Calculated properties

HSE06 run on Nb5TaP6 (C2, No. 5), silicon substituting for phosphorus (Si_P) (site 1 of 4), 1 out of 18 finished: computed gap between filled and empty levels = 0.000 eV
r2SCAN run on Nb5BGe3 (P6_3/mcm, No. 193) finished: density of states within about 0.4 eV of the Fermi level = 0.460 states/eV per atom
r2SCAN run on β-ThSi2, neutral silicon vacancy (V_Si), 24-atom supercell, Si-rich conditions finished: formation energy = 0.3 eV
LDA run on Li5HF4 (R-3m, No. 166), neutral lithium vacancy (V_Li) (site 2 of 3), supercell size: 40 atoms, reference: pure elements (remark: doubtful: it includes the strain energy of another functional's geometry) finished: formation energy = 4.1 eV
HSE06 run on PbGeSi14C4 (P1, No. 1) (remark: doubtful: it includes the strain energy of another functional's geometry) finished: energy of mixing from GeSi7C2 and PbSi7C2 in the Cm structure = 0.631 meV/atom
r2SCAN run on NiTlO3 (Pnma, No. 62), (100) face, slab thickness = 5.3 Å finished: ionization potential = 6.1 eV
HSE06 run on Cu3Si (C2/m, No. 12), indium substituting for silicon (In_Si), 1 out of 8 finished: density of states within about 0.4 eV of the Fermi level = 0.243 states/eV per atom
PET-MAD-S 1.6 (machine-learned potential) run on SnPd2P (Pnma, No. 62) finished: formation energy = -0.4 eV/atom
SCAN run on Y2LuScS6 (C2/m) (remark: doubtful: it includes the strain energy of another functional's geometry) finished: energy of mixing from YLuS3 and YScS3 in the Cmcm structure = -0.348 meV/atom
PBEsol run on ilmenite SnZnO3 finished: volume = 11 Å³/atom
HSE06 run on In2Ga3AsSb4 (Imm2), (100) surface, 6.6 Å film finished: computed smallest direct gap = 0.725 eV
r2SCAN run on 3R-CuLaO2, molybdenum substituting for lanthanum (Mo_La), 1 out of 13 (remark: doubtful: differences from other cells or methods may come from unequal k-meshes, smearings or other settings) finished: largest spin moment on one atom = 2.452 μB
r2SCAN run on W2Nb2CN3 (P3m1, No. 156), bismuth substituting for tungsten (Bi_W) (site 1 of 4), 8.33% Bi doping finished: density of states within about 0.4 eV of the Fermi level = 0.265 states/eV per atom
PBEsol+D3(BJ) run on Ge9Si2C (P3m1, No. 156), tin substituting for silicon (Sn_Si) (site 2 of 2), 1 out of 6 finished: density of states within about 0.4 eV of the Fermi level = 0.110 states/eV per atom
r2SCAN run on Sn3AgAu4Sr2 (P-4m2, No. 115), neutral strontium vacancy (V_Sr), supercell size: 30 atoms, reference: pure elements finished: formation energy = 3.4 eV
r2SCAN run on IrCu (C2/m), (100) surface, 10.7 Å film finished: density of states within about 0.2 eV of the Fermi level = 1.193 states/eV per atom